## Al3PAs2 [Imm2]
PBEsol results
lowest Γ-point phonon frequency excluding acoustic modes (imaginary reported as negative): 91.90 cm⁻¹
average high-frequency dielectric constant: 9.139
orientation-averaged phonon thermal conductivity at 300 K: 43.67 W m⁻¹ K⁻¹
isotropic average of the lattice thermal conductivity tensor at 300 K in the absence of isotopic disorder: 43.67 W m⁻¹ K⁻¹
long-wavelength refractive index n_∞ averaged over polarisation directions: 3.023

## Sc2AlN3 [P-3m1], (0001)-plane biaxial strain: -0.5%
evGW0@PBEsol results
calculated band gap: 1.58 eV